First-principles data

We ran HSE12s on a neutral Al vacancy (site 4 of 4) in Sc3HfAl8 in Cm (36-atom cell) and found that its N(E) within ~0.4 eV of E$_F$ is 0.467 states/eV per atom. When the Si$_{B}$ defect (site 6 of 6) in As$_5$B$_6$Sb in Pm, monoclinic (1 in 24) is calculated with MS0 (remark: doubtful: it includes the strain energy of another functional's geometry), the substitution energy is 2.1 eV. We ran SOGGA on Lu4Te2SeS in P2/m and found that its calculated band-gap energy is 0.0 eV. We ran HSE06 hybrid DFT on As$_2$BaSe$_6$Te$_2$ in P$\bar{1}$, triclinic and found that its CBM effective mass is 0.70 m0. We ran r2SCAN meta-GGA on AlN$_2$Sc in R3m, rhombohedral and found that its length of lattice vector a is 3.253 Å and its unit-cell edge length c is 32.48 Å. When PtTe5 in Cmmm is calculated with PET-MAD-S 1.6 (machine-learned potential), the lowest ω$_{opt}$(Γ) (< 0 if imaginary) is 45.87 1/cm. When a (100) slab of Au$_2$S$_4$SnSr in I222, orthorhombic (16.2 Å film) is calculated with HSE03, the calculated minimum direct band gap is 1.809 eV. We ran HSE06 hybrid DFT on Ga5N2As3 in C2 and found that its calculated largest E$_g$ near the Fermi energy is 1.061 eV and its calculated HOMO-LUMO gap is 1.061 eV. We ran r2SCAN meta-GGA on Zr5C4N in Immm and found that its length of lattice vector a is 3.317 Å, its b-axis length is 4.682 Å and its unit-cell edge length c is 16.59 Å. We ran HISS on a (100) slab of AgAlSe$_4$Zn$_2$ in I$\bar{4}$2m, tetragonal (5.8 Å film) and found that its calculated minimum direct band gap is 2.655 eV. We ran rSCAN on InMnMoO$_6$Sc in R3, rhombohedral and found that its net magnetization is 0.7 μB per atom. When the neutral Ta$_{Mo}$ defect in Mo$_2$Ta in I4/mmm, tetragonal (27-atom cell, Ta-rich) is calculated with r2SCAN meta-GGA, the energy of formation is -0.2 eV.